* SnTiSe$_4$ in Imma, orthorhombic: PET-OMAD-S (machine-learned potential) heat of formation -0.69 eV atom⁻¹
* rock-salt ZrC in Fm-3m: SevenNet-0 (machine-learned potential) heat of formation -0.86 eV atom⁻¹ [lab value: formation enthalpy -188 kJ/mol (298 K)]
* Ba2CaPbNb4O12 in I4/mmm: SevenNet-0 (machine-learned potential) heat of formation -2.57 eV atom⁻¹
* orthorhombic MgSiN2 in Pna21: PET-OMat-S+D3(BJ) (machine-learned potential) heat of formation -1.36 eV atom⁻¹
* Al$_8$Ni$_2$Co$_4$RhPt in I4/mmm, tetragonal: LAK (remark: doubtful: it includes the strain energy of another functional's geometry) heat of formation -0.66 eV atom⁻¹
* W$_3$Fe in Fm-3m, cubic: PBEsol heat of formation 0.16 eV atom⁻¹
* SnK$_8$Si$_3$O$_{12}$ in Pm, monoclinic: PBEsol heat of formation -2.13 eV atom⁻¹
* NbTa$_2$C$_3$ in P-3m1, trigonal: PBEsol heat of formation -0.66 eV atom⁻¹
* BiSb$_3$Se$_6$ in Cm, monoclinic: MACE-MPA-0+D3(BJ) (machine-learned potential) heat of formation -0.34 eV atom⁻¹
* La$_2$Li$_2$K$_3$CsCl$_{12}$ in P-4m2, tetragonal: optB88-vdW (remark: doubtful: it includes the strain energy of another functional's geometry) heat of formation -2.56 eV atom⁻¹
* Rb2Mg2Br3I3 in P-6m2: r2SCAN (remark: doubtful: it includes the strain energy of another functional's geometry) heat of formation -1.75 eV atom⁻¹
* BaNi2As2 in C2/m: PBEsol (remark: doubtful: it includes the strain energy of another functional's geometry) heat of formation -0.67 eV atom⁻¹
* TiHf$_2$SiO$_8$ in Pm, monoclinic: PBEsol heat of formation -3.20 eV atom⁻¹
* AlScY$_2$O$_6$ in R3, rhombohedral: PBEsol heat of formation -3.45 eV atom⁻¹
* Sr4Al2TaNbO12 in I4/mmm: r2SCAN heat of formation -3.32 eV atom⁻¹
* InAgSTe in R3m, rhombohedral: SevenNet-l3i5 (machine-learned potential) heat of formation -0.25 eV atom⁻¹